First-principles data

## sphalerite-type cadmium selenide
DFT-LDA results
bulk modulus: 59 GPa
observed: CdSe (P63mc): bulk modulus 53 GPa

## FrKAg₂Te₂ [P3̄m1, trigonal]
DFT (PBEsol) results
bulk modulus: 27 GPa

## CrNi₃ [P4/mmm, tetragonal]
PET-OMat-S (machine-learned potential) results
bulk modulus: 208 GPa

## ScAgCuGa [F4̄3m, cubic]
PET-MAD-S 1.6 (machine-learned potential) results
bulk modulus: 98 GPa

## NbCo₄Cu [F4̄3m, cubic]
MACE-MPA-0 (machine-learned potential) results
bulk modulus: 207 GPa

## HfZrB4 [P6/mmm], 2 + 2 superlattice
DFT (PBEsol) results
bulk modulus: 256 GPa

## Hf₂Ta₂WRu [Pmm2, orthorhombic], 2/2 SL
MACE-MPA-0 (machine-learned potential) results
bulk modulus: 200 GPa

## CoFeAl₄ [P4/mmm, tetragonal]
PET-OMat-S (machine-learned potential) results
bulk modulus: 133 GPa

## Ta₂WAl [P4/mmm, tetragonal]
DFT (PBEsol) results
bulk modulus: 207 GPa

## BaSrCaSnO [Pmm2, orthorhombic], 2/2 SL
MACE-MPA-0+D3(BJ) (machine-learned potential) results
bulk modulus: 49 GPa

## B8 aluminum arsenide
DFT (PBEsol) results
bulk modulus: 90 GPa
observed: bulk modulus 73 GPa (NiAs type, high-pressure phase, extrapolated to zero pressure, EDXD)

## La₂Co₂Si₃Ge₃ [Pmm2, orthorhombic], 1/1 SL
PET-OMat-S (machine-learned potential) results
bulk modulus: 102 GPa